At the G0W0@ωB97X-D3(BJ)//ωB97X-D3(BJ) level, gaseous NbF5(NH3) (name: amminepentafluoroniobium) (remark: not checked against measurements) shows a binding energy of occupied level 7 (counted from the highest, with levels of like energy grouped) of 16.8 eV, a binding energy of occupied level 8 (counted from the highest, with levels of like energy grouped) of 17.3 eV, a binding energy of occupied level 9 (counted from the highest, with levels of like energy grouped) of 19.0 eV, a binding energy of occupied level 10 (counted from the highest, with levels of like energy grouped) of 30.0 eV, a binding energy of occupied level 11 (counted from the highest, with levels of like energy grouped) of 35.3 eV and a binding energy of occupied level 12 (counted from the highest, with levels of like energy grouped) of 36.3 eV.
According to G0W0@ωB97X-D3(BJ)//ωB97X-D3(BJ), gaseous ZrCp(NH2) (name: amido(cyclopentadienyl)zirconium) (remark: not checked against measurements) has a binding energy of occupied level 7 (counted from the highest, with levels of like energy grouped) of 11.8 eV, a binding energy of occupied level 8 (counted from the highest, with levels of like energy grouped) of 13.1 eV, a binding energy of occupied level 9 (counted from the highest, with levels of like energy grouped) of 13.4 eV, a binding energy of occupied level 10 (counted from the highest, with levels of like energy grouped) of 13.7 eV, a binding energy of occupied level 11 (counted from the highest, with levels of like energy grouped) of 15.3 eV and a binding energy of occupied level 12 (counted from the highest, with levels of like energy grouped) of 17.5 eV.
At the G0W0@ωB97X-D3(BJ)//ωB97X-D3(BJ) level, gaseous RhCp (name: (cyclopentadienyl)rhodium) (remark: not checked against measurements) shows a binding energy of occupied level 7 (counted from the highest, with levels of like energy grouped) of 10.4 eV, a binding energy of occupied level 8 (counted from the highest, with levels of like energy grouped) of 12.8 eV, a binding energy of occupied level 9 (counted from the highest, with levels of like energy grouped) of 12.9 eV, a binding energy of occupied level 10 (counted from the highest, with levels of like energy grouped) of 13.1 eV, a binding energy of occupied level 11 (counted from the highest, with levels of like energy grouped) of 13.7 eV and a binding energy of occupied level 12 (counted from the highest, with levels of like energy grouped) of 17.4 eV.
At the G0W0@ωB97X-D3(BJ)//ωB97X-D3(BJ) level, gaseous B(GeH3)Cl2 (name: dichloro(germyl)borane) shows a binding energy of occupied level 7 (counted from the highest, with levels of like energy grouped) of 17.0 eV and a binding energy of occupied level 8 (counted from the highest, with levels of like energy grouped) of 19.0 eV.
At the G0W0@ωB97X-D3(BJ)//ωB97X-D3(BJ) level, gaseous SeMe(OSiMe3) (name: methyl(trimethylsiloxo)selenium) shows a binding energy of occupied level 7 (counted from the highest, with levels of like energy grouped) of 13.5 eV, a binding energy of occupied level 8 (counted from the highest, with levels of like energy grouped) of 14.0 eV, a binding energy of occupied level 9 (counted from the highest, with levels of like energy grouped) of 14.4 eV, a binding energy of occupied level 10 (counted from the highest, with levels of like energy grouped) of 14.5 eV, a binding energy of occupied level 11 (counted from the highest, with levels of like energy grouped) of 15.0 eV and a binding energy of occupied level 12 (counted from the highest, with levels of like energy grouped) of 16.2 eV.
According to G0W0@ωB97X-D3(BJ)//ωB97X-D3(BJ), gaseous Hf(OtBu)3 (name: tris(tert-butoxo)hafnium) (remark: not checked against measurements) has a binding energy of occupied level 7 (counted from the highest, with levels of like energy grouped) of 13.1 eV, a binding energy of occupied level 8 (counted from the highest, with levels of like energy grouped) of 13.4 eV, a binding energy of occupied level 9 (counted from the highest, with levels of like energy grouped) of 13.9 eV, a binding energy of occupied level 10 (counted from the highest, with levels of like energy grouped) of 15.3 eV, a binding energy of occupied level 11 (counted from the highest, with levels of like energy grouped) of 15.8 eV and a binding energy of occupied level 12 (counted from the highest, with levels of like energy grouped) of 18.1 eV.
According to G0W0@ωB97X-D3(BJ)//ωB97X-D3(BJ), gaseous SiF3(NEtMe) (name: (ethylmethylamino)trifluorosilane) has a binding energy of occupied level 7 (counted from the highest, with levels of like energy grouped) of 15.3 eV, a binding energy of occupied level 8 (counted from the highest, with levels of like energy grouped) of 15.6 eV, a binding energy of occupied level 9 (counted from the highest, with levels of like energy grouped) of 15.9 eV, a binding energy of occupied level 10 (counted from the highest, with levels of like energy grouped) of 16.5 eV, a binding energy of occupied level 11 (counted from the highest, with levels of like energy grouped) of 16.6 eV and a binding energy of occupied level 12 (counted from the highest, with levels of like energy grouped) of 17.8 eV.
At the G0W0@ωB97X-D3(BJ)//ωB97X-D3(BJ) level, gaseous TaI3 (name: tantalum triiodide) (remark: not checked against measurements; a ground state's spin is unsure) shows a binding energy of occupied level 7 (counted from the highest, with levels of like energy grouped) of 10.7 eV, a binding energy of occupied level 8 (counted from the highest, with levels of like energy grouped) of 11.3 eV, a binding energy of occupied level 9 (counted from the highest, with levels of like energy grouped) of 12.5 eV, a binding energy of occupied level 10 (counted from the highest, with levels of like energy grouped) of 20.9 eV and a binding energy of occupied level 11 (counted from the highest, with levels of like energy grouped) of 21.4 eV.
According to G0W0@ωB97X-D3(BJ)//ωB97X-D3(BJ), gaseous Mo(NtBu)2F2 (name: bis(tert-butylimido)difluoromolybdenum) (remark: not checked against measurements) has a binding energy of occupied level 7 (counted from the highest, with levels of like energy grouped) of 13.0 eV, a binding energy of occupied level 8 (counted from the highest, with levels of like energy grouped) of 13.3 eV, a binding energy of occupied level 9 (counted from the highest, with levels of like energy grouped) of 13.4 eV, a binding energy of occupied level 10 (counted from the highest, with levels of like energy grouped) of 13.8 eV, a binding energy of occupied level 11 (counted from the highest, with levels of like energy grouped) of 14.2 eV and a binding energy of occupied level 12 (counted from the highest, with levels of like energy grouped) of 14.3 eV.
At the G0W0@ωB97X-D3(BJ)//ωB97X-D3(BJ) level, gaseous OH (name: hydroxyl radical) (remark: not checked against measurements) shows a binding energy of occupied level 7 (counted from the highest, with levels of like energy grouped) of 33.2 eV.
According to G0W0@ωB97X-D3(BJ)//ωB97X-D3(BJ), gaseous RuO2F (name: fluorodioxoruthenium) (remark: not checked against measurements) has a binding energy of occupied level 7 (counted from the highest, with levels of like energy grouped) of 14.5 eV, a binding energy of occupied level 8 (counted from the highest, with levels of like energy grouped) of 14.6 eV, a binding energy of occupied level 9 (counted from the highest, with levels of like energy grouped) of 15.1 eV, a binding energy of occupied level 10 (counted from the highest, with levels of like energy grouped) of 15.8 eV, a binding energy of occupied level 11 (counted from the highest, with levels of like energy grouped) of 16.1 eV and a binding energy of occupied level 12 (counted from the highest, with levels of like energy grouped) of 16.2 eV.
According to G0W0@ωB97X-D3(BJ)//ωB97X-D3(BJ), gaseous Nb(SiH3)F4 (name: tetrafluoro(silyl)niobium) (remark: not checked against measurements) has a binding energy of occupied level 7 (counted from the highest, with levels of like energy grouped) of 16.7 eV, a binding energy of occupied level 8 (counted from the highest, with levels of like energy grouped) of 16.9 eV, a binding energy of occupied level 9 (counted from the highest, with levels of like energy grouped) of 17.2 eV, a binding energy of occupied level 10 (counted from the highest, with levels of like energy grouped) of 17.7 eV, a binding energy of occupied level 11 (counted from the highest, with levels of like energy grouped) of 18.4 eV and a binding energy of occupied level 12 (counted from the highest, with levels of like energy grouped) of 35.8 eV.
At the G0W0@ωB97X-D3(BJ)//ωB97X-D3(BJ) level, gaseous AsMe2(NHtBu) (name: (tert-butylamino)dimethylarsine) shows a binding energy of occupied level 7 (counted from the highest, with levels of like energy grouped) of 14.1 eV, a binding energy of occupied level 8 (counted from the highest, with levels of like energy grouped) of 14.5 eV, a binding energy of occupied level 9 (counted from the highest, with levels of like energy grouped) of 15.2 eV, a binding energy of occupied level 10 (counted from the highest, with levels of like energy grouped) of 16.0 eV, a binding energy of occupied level 11 (counted from the highest, with levels of like energy grouped) of 17.7 eV and a binding energy of occupied level 12 (counted from the highest, with levels of like energy grouped) of 18.5 eV.
According to G0W0@ωB97X-D3(BJ)//ωB97X-D3(BJ), gaseous HfF4(NH3) (name: amminetetrafluorohafnium) (remark: not checked against measurements) has a binding energy of occupied level 7 (counted from the highest, with levels of like energy grouped) of 18.8 eV, a binding energy of occupied level 8 (counted from the highest, with levels of like energy grouped) of 29.8 eV and a binding energy of occupied level 9 (counted from the highest, with levels of like energy grouped) of 35.5 eV.
At the G0W0@ωB97X-D3(BJ)//ωB97X-D3(BJ) level, gaseous RhCp(SMe2) (name: (cyclopentadienyl)(dimethyl sulfide)rhodium) (remark: not checked against measurements; a ground state's spin is unsure) shows a binding energy of occupied level 7 (counted from the highest, with levels of like energy grouped) of 8.1 eV, a binding energy of occupied level 8 (counted from the highest, with levels of like energy grouped) of 8.6 eV, a binding energy of occupied level 9 (counted from the highest, with levels of like energy grouped) of 9.2 eV, a binding energy of occupied level 10 (counted from the highest, with levels of like energy grouped) of 9.8 eV, a binding energy of occupied level 11 (counted from the highest, with levels of like energy grouped) of 10.0 eV and a binding energy of occupied level 12 (counted from the highest, with levels of like energy grouped) of 10.5 eV.
At the G0W0@ωB97X-D3(BJ)//ωB97X-D3(BJ) level, gaseous CHClI2 (name: chlorodiiodomethane) shows a binding energy of occupied level 7 (counted from the highest, with levels of like energy grouped) of 14.6 eV, a binding energy of occupied level 8 (counted from the highest, with levels of like energy grouped) of 16.1 eV and a binding energy of occupied level 9 (counted from the highest, with levels of like energy grouped) of 19.9 eV.